crystal; system; functional; remark; ¹⁷O quadrupole coupling C_Q (eQV_zz/h) [MHz]
amorphous InGaZnO₄ with a low mass density of 4.75 g cm⁻³; "O atom (bonded to 1 In, 1 Ga and 1 Zn; 3.21 Å from the defect) at interstitial H (charge -1; as a hydroxyl; nearest metals Zn at 2.6 Å, In at 2.7 Å, Ga at 2.7 Å, Zn at 2.8 Å and Ga at 2.9 Å)"; HSE06 on r²SCAN geometries; "such values missed their lab check; a learned potential made the glass; metals trap two of the electrons, and in HSE06 such forms are almost never as stable as charge +1; includes a lasting rearrangement of the glass"; -3.59